- In2S in P63/mmc: HSE06 (remark: doubtful) electronic density of states near the Fermi level (within about 0.2 eV) 0.233 states/eV per atom
- Ru2LaKO6 in P4/mmm: AM05 electronic density of states near the Fermi level (within about 0.2 eV) 0.689 states/eV per atom, electron spin polarization in an energy window around E_F 3.24 %
- BiSnNiSb in Pm: LDA electronic density of states near the Fermi level (within about 0.2 eV) 0.555 states/eV per atom
- PdTe5 in C2/m, biaxially strained by +2% in the (001) plane: PBEsol+SOC electronic density of states near the Fermi level (within about 0.2 eV) 0.192 states/eV per atom
- TiPd2 in I4/mmm, +3% uniaxial strain along [100]: TASK electronic density of states near the Fermi level (within about 0.2 eV) 0.481 states/eV per atom, Fermi-surface average of v_F 4.177 10⁵ m/s
- ordered Ta0.5Nb0.5S4 in P422: AM05 electronic density of states near the Fermi level (within about 0.2 eV) 0.219 states/eV per atom
- Pd6PTe2 in I4mm: HSE12 electronic density of states near the Fermi level (within about 0.2 eV) 0.316 states/eV per atom
- Ba2PtCu in P21/m: BEEF-vdW electronic density of states near the Fermi level (within about 0.2 eV) 0.623 states/eV per atom, total-energy difference E − E_R3m -20.71 meV atom⁻¹
- ZnAu6Ti in P4/mmm: HSE06 (remark: doubtful: it relaxed to a cell whose proportions differ from the given one's by over 8%) electronic density of states near the Fermi level (within about 0.2 eV) 0.420 states/eV per atom, electron spin polarization in an energy window around E_F 20.52 %, largest single-site spin moment (m_max) 1.402 Bohr magnetons
- Ti4Fe in I4/m: PBEsol electronic density of states near the Fermi level (within about 0.2 eV) 1.296 states/eV per atom
- kotulskite (PdTe) in P63/mmc: PBEsol electronic density of states near the Fermi level (within about 0.2 eV) 0.494 states/eV per atom, Fermi-surface average of v_F 6.050 10⁵ m/s, G_VRH 23.81 GPa, Young's modulus (Voigt–Reuss–Hill average) 66.90 GPa, C11 152.5 GPa, C12 115.2 GPa
- Fe3Co3Ni in I4mm, +1.2% biaxial strain in the (110) plane: PBEsol electronic density of states near the Fermi level (within about 0.2 eV) 0.955 states/eV per atom, electron spin polarization in an energy window around E_F -47.13 %, largest single-site spin moment (m_max) 2.489 Bohr magnetons, ΔE vs. the undeformed cell 1.462 meV atom⁻¹, average in-plane normal stress (+ tensile, − compressive) 1.772 GPa
- ordered YGa0.5Al0.5 in P4/mmm: HSE06 electronic density of states near the Fermi level (within about 0.2 eV) 0.262 states/eV per atom, Fermi-surface average of v_F 6.986 10⁵ m/s
- SnAg in Cmmm: WC (remark: doubtful) electronic density of states near the Fermi level (within about 0.2 eV) 0.423 states/eV per atom
- L12 TiCo3 in Pm-3m, +1.5% uniaxial strain along [111], other dimensions held: PBEsol+SOC electronic density of states near the Fermi level (within about 0.2 eV) 1.288 states/eV per atom, largest single-site spin moment (m_max) 1.010 Bohr magnetons, maximum absolute site-resolved orbital moment m_orb 0.052 Bohr magnetons
- SnTaZrS6 in Cm: optPBE-vdW electronic density of states near the Fermi level (within about 0.2 eV) 0.268 states/eV per atom
- NiAg2CuSn2 in Immm: TM electronic density of states near the Fermi level (within about 0.2 eV) 0.444 states/eV per atom
- Sc2CoAs in Amm2, +1.2% biaxial strain in the (010) plane: mBEEF electronic density of states near the Fermi level (within about 0.2 eV) 0.560 states/eV per atom, Fermi-surface average of v_F 2.043 10⁵ m/s
- Lu3CAs in Cmcm, in the unit cell of Sc3CAs: HSE06 electronic density of states near the Fermi level (within about 0.2 eV) 0.428 states/eV per atom
- Ir3UB2 in P6/mmm, under uniaxial strain of +1.5% in the [0001] direction: r2SCAN electronic density of states near the Fermi level (within about 0.2 eV) 0.446 states/eV per atom, electron spin polarization in an energy window around E_F 48.32 %, largest single-site spin moment (m_max) 2.092 Bohr magnetons, ΔE vs. the undeformed cell 2.634 meV atom⁻¹, σ_uniaxial (tensile > 0) 4.501 GPa
- Mo2Ti2CN in Imm2, biaxially strained by -4.5% in the (100) plane: r2SCAN electronic density of states near the Fermi level (within about 0.2 eV) 0.676 states/eV per atom, ΔE vs. the undeformed cell 47.13 meV atom⁻¹, average in-plane normal stress (+ tensile, − compressive) -15.57 GPa
- NbCsCl3 in P63/mmc, in the unit cell of CsVCl3: r2SCAN (remark: doubtful: a missing or small moment may come from starting with too little spin, or none) electronic density of states near the Fermi level (within about 0.2 eV) 1.428 states/eV per atom
- Ni3Sb in P63/mmc, pressure: 15 GPa: HSE06 electronic density of states near the Fermi level (within about 0.2 eV) 0.467 states/eV per atom
- U3Si2C2 in I4/mmm: r2SCAN electronic density of states near the Fermi level (within about 0.2 eV) 1.051 states/eV per atom, electron spin polarization in an energy window around E_F 63.83 %, largest single-site spin moment (m_max) 1.899 Bohr magnetons